Calculated properties

Formula & Symmetry & System & Theory & Remark & Surface energy σ [J m-2] \\
\hline
Sc2FePt & P4/mmm & (110) surface, 11.2 Å film & r2SCAN+rVV10 & - & 1.64 \\
rhombohedral Ga4LaNiRh2(10-10) surface & R-3m & 3.6 Å thin film & PET-OMat-S (machine-learned potential) & - & 1.23 \\
trigonal AsCuMg(11-20) surface & P3m1 & 6.2 Å thin film & r2SCAN & - & 0.72 \\
orthorhombic CoNi2Si5V(010) surface & Imm2 & 5.7 Å thin film & TM & doubtful: it includes the strain energy of another functional's geometry & 2.18 \\